{"compound": "D03 AlCu3", "system": "W_Cu defect (next to 4 Al and 4 Cu), 1 in every 24 substituted", "method": "r2SCAN", "ΔE_sub [eV]": 1.99}
{"compound": "rhombohedral Bi2Te3", "space_group": "R-3m", "system": "I substituting for Te (3-fold site), 1 in 21", "method": "rev-vdW-DF2", "remark": "doubtful", "ΔE_sub [eV]": -0.26}
{"compound": "Ca5Sr2Ba5", "space_group": "No. 12", "system": "La_Sr defect, 1 in every 6 substituted", "method": "HSE06", "ΔE_sub [eV]": 0.53}
{"compound": "NaO4I", "space_group": "C2/c", "system": "Li substituting for Na, 1 in 4", "method": "PBEsol", "ΔE_sub [eV]": 0.20}
{"compound": "4H-niobium diselenide", "system": "Ag_Nb defect (site 3 of 3), 1 in every 12 substituted", "method": "HSE06+D3(BJ)", "ΔE_sub [eV]": 4.33}
{"compound": "SnZnY2", "space_group": "No. 2", "system": "In_Sn defect, 1 in every 8 substituted", "method": "HSE06", "ΔE_sub [eV]": 0.84}
{"compound": "Al2Cu8NiRu", "space_group": "No. 156", "system": "Au_Ni defect, 1 in every 4 substituted", "method": "optB88-vdW", "remark": "doubtful: it includes the strain energy of another functional's geometry", "ΔE_sub [eV]": 0.40}
{"compound": "In4As3Sb", "space_group": "I-42m", "system": "Si substituting for As (site 2 of 2), 1 in 12", "method": "r2SCAN", "ΔE_sub [eV]": 1.65}
{"compound": "ordered In0.5Ga0.5P", "space_group": "No. 115", "system": "Te_P defect (next to 4 In), 1 in every 12 substituted", "method": "PBEsol", "ΔE_sub [eV]": 1.09}
{"compound": "Rb4FrH5", "space_group": "No. 71", "system": "F_H defect (site 1 of 3), 1 in every 15 substituted", "method": "HSE06", "ΔE_sub [eV]": -5.03}
{"compound": "Ta5TiC3", "space_group": "No. 146", "system": "Nb_Ta defect (site 2 of 3), 1 in every 20 substituted", "method": "PBEsol", "ΔE_sub [eV]": 0.18}
{"compound": "InPd7Ge2", "space_group": "No. 69", "system": "Si_Ge defect, 1 in every 6 substituted", "method": "PET-MAD-S 1.6 (machine-learned potential)", "ΔE_sub [eV]": -0.58}
{"compound": "dicalcium aluminate", "space_group": "No. 46", "system": "Ru_Al defect (4-fold site), 1 in every 8 substituted", "method": "HSE06", "remark": "doubtful: it includes the strain energy of another functional's geometry", "ΔE_sub [eV]": 7.17}
{"compound": "Ga2Cu3Sc", "space_group": "No. 194", "system": "Ti_Sc defect, 1 in every 6 substituted", "method": "r2SCAN", "ΔE_sub [eV]": 0.73}
{"compound": "Pd4BaB", "space_group": "No. 62", "system": "Pt_Pd defect (11-fold site), 1 in every 16 substituted", "method": "r2SCAN", "ΔE_sub [eV]": -0.25}
{"compound": "Pd13Al9", "space_group": "P-3m1", "system": "Sn substituting for Al (site 1 of 3), 1 in 18", "method": "r²SCAN+rVV10", "remark": "doubtful: it includes the strain energy of another functional's geometry", "ΔE_sub [eV]": 0.80}
{"compound": "chalcopyrite copper gallium telluride", "system": "Pd_Ga defect, 1 in every 10 substituted", "method": "r²SCAN+rVV10", "remark": "doubtful: it includes the strain energy of another functional's geometry", "ΔE_sub [eV]": 1.21}
{"compound": "4H-silicon carbide", "system": "Se_Si defect (site 2 of 2), 1 in every 16 substituted", "method": "SevenNet-0 (machine-learned potential)", "ΔE_sub [eV]": 3.68}
{"compound": "Ga5Ti3", "space_group": "No. 47", "system": "Mn_Ti defect (next to 8 Ga and 4 Ti), 1 in every 12 substituted", "method": "PBEsol", "ΔE_sub [eV]": 1.12}
{"compound": "NiNb3Se6", "space_group": "No. 182", "system": "Co_Ni defect, 1 in every 4 substituted", "method": "r2SCAN", "remark": "not the ground state", "ΔE_sub [eV]": -0.10}
{"compound": "Al2GaYN4", "space_group": "No. 6", "system": "Ge_Ga defect, 1 in every 4 substituted", "method": "r2SCAN", "ΔE_sub [eV]": 2.24}
{"compound": "Co3Ir3WNb", "space_group": "No. 38", "system": "Cu_Ir defect (site 1 of 2), 1 in every 12 substituted", "method": "PBEsol", "ΔE_sub [eV]": 0.97}
{"compound": "V3B2", "space_group": "No. 127", "system": "Sn_V defect (12-fold site), 1 in every 18 substituted", "method": "LDA", "remark": "doubtful: it includes the strain energy of another functional's geometry", "ΔE_sub [eV]": 2.60}
{"compound": "Zr5Ru", "space_group": "P4/mmm", "system": "Ti substituting for Zr (site 3 of 3), 1 in 20", "method": "PBEsol", "ΔE_sub [eV]": 0.24}